Computed values

compound & symmetry & system & method & result \\
\hline
Sc$_4$GeC$_2$Bi & #187 & - & r²SCAN & average atomic basin volume of scandium from Bader analysis 10.7 Å³; average atomic basin volume of germanium from Bader analysis 28.8 Å³; average atomic basin volume of carbon from Bader analysis 18.4 Å³; average atomic basin volume of bismuth from Bader analysis 33.5 Å³ \\
La5Ru3Al2 & I213 & - & r²SCAN & volume per atom 24.6 Å³/atom \\
Ca$_2$(OH)$_2$BrCl & #156 & - & r²SCAN & volume per atom 16.6 Å³/atom \\
Zr$_4$Pt$_2$N & #227 & - & r²SCAN & average atomic basin volume of zirconium from Bader analysis 13.9 Å³; average atomic basin volume of platinum from Bader analysis 27.1 Å³; average atomic basin volume of nitrogen from Bader analysis 12.7 Å³ \\
Na$_2$PuBr$_2$Cl$_4$ & #12 & - & r2SCAN+rVV10 & magnitude of the spin contribution to the plutonium magnetic moment in the presence of SOC 3.69 Bohr magnetons; total spin magnetization with SOC 3.86 μB per formula unit \\
MgZnS2 & I-42d & - & r²SCAN & volume per atom 21.1 Å³/atom \\
CaSn$_3$O(PO$_4$)$_3$ & #11 & - & HSE06 & computed band gap in the presence of spin-orbit coupling 0.00 eV \\
CaAmO(BO$_3$) & #62 & - & r²SCAN & energy above the ground-state hull 10 meV per atom; cohesive energy E$_c$ 6.26 eV atom⁻¹; D$_{calc}$ 6.19 g/cm^3; formation enthalpy with spin-orbit coupling -3.147 eV atom⁻¹ \\
Cu$_4$MgGa$_2$Al$_2$O$_4$(AsO$_4$)$_4$ & #1 & - & r²SCAN & volume per atom 13.5 Å³/atom \\
U2Co2In & P4/mbm & - & r²SCAN & width of the hyperbolic frequency range 0.00 eV; interband ε$_2$ averaged over 800–2500 nm 46 \\
TiTaP2 & P-3m1 & - & r²SCAN & ε$_1$ at 633 nm 1.6; optical dielectric constant (imaginary part, 633 nm) 20 \\
Na$_2$CuAlAs$_2$ & #72 & - & r²SCAN & EFG V$_{zz}$ (Na) 0.44 ×10²¹ V/m²; electric field gradient asymmetry η at the sodium nucleus 0.71; Na quadrupolar coupling constant C$_Q$ (absolute value) 1.11 MHz; highest pure quadrupole resonance frequency of sodium 0.602 MHz; EFG V$_{zz}$ (Cu) -0.49 ×10²¹ V/m²; electric field gradient asymmetry η at the copper nucleus 0.30 \\
Zr$_2$RuAl$_3$ & #194 & 99Ru Mössbauer spectroscopy & r²SCAN & ruthenium isomer shift referenced to metallic ruthenium -0.17 mm/s; nuclear quadrupole coupling constant of ruthenium 0.32 mm/s; EFG V$_{zz}$ (Ru) 4.19 ×10²¹ V/m²; electric field gradient asymmetry η at the ruthenium nucleus 0.00 \\
ZrRhIrIn & I-4m2 & - & r²SCAN & average atomic basin volume of zirconium from Bader analysis 12.4 Å³; average atomic basin volume of rhodium from Bader analysis 18.5 Å³; average atomic basin volume of iridium from Bader analysis 21.8 Å³; average atomic basin volume of indium from Bader analysis 15.2 Å³ \\
La$_2$Ir$_5$P$_3$ & #72 & - & r²SCAN & ω$_p$ 2.27 eV; Fermi velocity v$_F$ (rms) 2.36 ×10⁵ m/s; resistivity–mean free path product (ρλ) 25.0 ×10⁻¹⁶ Ω m²; ħω_p,min 1.82 eV; maximum plasma frequency 2.63 eV; ρλ along the most favorable axis 18.9 ×10⁻¹⁶ Ω m² \\
KCaMnBr$_6$ & #163 & - & r2SCAN+U+rVV10 & EFG V$_{zz}$ (K) -0.20 ×10²¹ V/m²; electric field gradient asymmetry η at the potassium nucleus 0.00; K quadrupolar coupling constant C$_Q$ (absolute value) 0.296 MHz; highest pure quadrupole resonance frequency of potassium 0.148 MHz; EFG V$_{zz}$ (Ca) 0.68 ×10²¹ V/m²; electric field gradient asymmetry η at the calcium nucleus 0.00 \\